Calculated properties

One H2O molecule in densified a-SiO2 (at the TS, bottleneck of one cell, ring = 6 Si + 6 O, d(bottleneck center–nearest atom) = 2.13 Å in the unperturbed host, guest–host d_min = 1.92 Å for H···O) was studied in r²SCAN+rVV10 (remark: the glass is a bond-switching model), where its ω_harm of the guest (highest mode, fixed host) equals 3820 cm-1, its 2nd highest harmonic eigenfrequency of the guest with the glass immobilised equals 3660 cm-1, its 3rd highest harmonic vibrational wavenumber of the guest in the rigid glass equals 1630 cm-1, its harmonic wavenumber ν̃ of the 4th highest guest mode in a rigid glass matrix equals 630 cm-1, its harmonic wavenumber ν̃ of the 5th highest guest mode in a rigid glass matrix equals 550 cm-1 and its harmonic wavenumber ν̃ of the 6th highest guest mode in a rigid glass matrix equals 460 cm-1.